ScAuIn (101̄0) [P6̄2m, no. 189] (thickness t = 11.0 Å) was studied in r2SCAN+SOC (remark: doubtful), where its density of states within about 0.2 eV of the Fermi energy equals 0.602 states/eV per atom.
Rb₄SSe (112̄0) [R3̄m, no. 166] (thickness t = 11.0 Å) was studied in HSE06, where its theoretical VBM–CBM gap equals 2.34 eV.
The point defect Zn_{Al} in LaAg₃Al₂ [P6/mmm, no. 191] (1 in every 12 substituted) was studied in r2SCAN, where its substitution energy E_sub equals 0.14 eV.
Ni8Si7Ge [R3] was studied in r2SCAN, where its E_form equals -0.33 eV/atom.
Within r2SCAN, As substituting for Cu in CuO [P42/mmc] (1 in 16) is found to have a density of states within about 0.4 eV of the Fermi energy of 0.595 states/eV per atom.
1T-tantalum disulfide was studied in r2SCAN, where its density of states within about 0.4 eV of the Fermi energy equals 0.478 states/eV per atom.
A 2D form of Pt₃TeS₄Se was studied in HSE06, where its theoretical largest eigenvalue gap in the neighborhood of the Fermi level equals 2.243 eV and its theoretical HOMO-LUMO energy gap ΔEHL equals 2.243 eV.
Within PBEsol+DMFT, the point defect Li_{Pd} in PrPd₂Si₂ [I4/mmm, no. 139] (Li doping level: 25%) (remark: not the ground state) is found to have a long-time d-shell moment in the paramagnet (maximum over sites) of 0.024 μ_B and a largest instantaneous d-electron local moment of 0.756 μ_B.
Ta₄Co₇RuAl₄ [P4̄3m, no. 215] was studied in r2SCAN, where its density of states within about 0.4 eV of the Fermi energy equals 0.253 states/eV per atom, its spin polarisation in the vicinity of the Fermi level equals 98.01 %, its largest atomic spin magnetic moment equals 1.180 μ_B and its formation energy referenced to the Fm3̄m phases of TaCo₂Al and TaRu₂Al equals 27.06 meV per atom.
The neutral point defect V_{Pt} (next to 8 Al and 2 Ir) in IrPt₂CuAl₈ [C222, no. 21] (36-atom supercell, elemental reference states) was studied in PET-OMat-S (machine-learned potential), where its E_f equals 2.06 eV.
Rb₂Co₂NiS₄ [Fmmm, no. 69] was studied in r2SCANh, where its theoretical largest eigenvalue gap in the neighborhood of the Fermi level equals 1.286 eV, its theoretical HOMO-LUMO energy gap ΔEHL equals 1.286 eV and its largest atomic spin magnetic moment equals 1.070 μ_B.
The point defect Ge_{As} (site 1 of 2) in AsTeS₂ [P1, no. 1] (1 in every 8 substituted) was studied in AM05 (remark: doubtful: it includes the strain energy of another functional's geometry), where its substitution energy E_sub equals 0.50 eV.
Within r2SCAN, a 2D form of uranyl fluoride [R3̄m, no. 166] (1L) is found to have an IP of 9.22 eV.
Zn₆S₅Te (100) [C2, no. 5] (thickness t = 11.6 Å) was studied in r2SCAN+D3(BJ)-ATM, where its electron affinity (EA) equals 3.46 eV.
The point defect Ga_{Al} (site 2 of 7) in InAl₇As₈ [R3m, no. 160] (1 in every 21 substituted) was studied in PBEsol, where its substitution energy E_sub equals 0.27 eV.
Ga₈P₃As₄Sb [Pm, no. 6] was studied in GW (G0W0@r2SCAN), where its theoretical largest eigenvalue gap in the neighborhood of the Fermi level equals 1.316 eV and its theoretical HOMO-LUMO energy gap ΔEHL equals 1.316 eV.
Within SevenNet-l3i5 (machine-learned potential), Ag₄Al [I4/m, no. 87] is found to have an average volume per atom of 17.4 Å^3/atom.
Within HSE06, Ca₄Pt₃ [R3̄m, no. 166] is found to have a density of states within about 0.2 eV of the Fermi energy of 0.329 states/eV per atom.
Sc substituting for Ga in SC16 GaAs [Pa-3] (1 in 16) was studied in optB88-vdW (remark: doubtful: it includes the strain energy of another functional's geometry), where its substitution energy E_sub equals -1.35 eV.
GeSiCSn (010) [Pmm2, no. 25] (thickness t = 5.6 Å) was studied in HSE12s, where its theoretical VBM–CBM gap equals 0.00 eV.
Within r2SCAN, iridium trioxide (112̄0) [R3̄c, no. 167] (thickness t = 4.8 Å) is found to have a density of states within about 0.2 eV of the Fermi energy of 0.445 states/eV per atom.
Within PBEsol, a thin (110)-oriented layer of Ti₂NbSb (about 10 Å thick, orientation given in the ordered crystal's axes, with bismuth in place of the outermost antimony) is found to have an average nearest-neighbor distance of 2.738 Å, a thickness t measured between outermost atomic centres of 8.373 Å and a separation between a replacement atom and the closest atom in the rest of the thin film of 2.983 Å.
Within SCAN+rVV10, BaTiV₂O₈ (110) [C2/m, no. 12] (thickness t = 14.1 Å) (remark: doubtful: it includes the strain energy of another functional's geometry) is found to have a surface formation energy of 1.67 J/m2.
The point defect Pt_{Al} in B2 PdAl (1 in every 16 substituted) was studied in HSE06 (remark: doubtful), where its substitution energy E_sub equals 0.33 eV.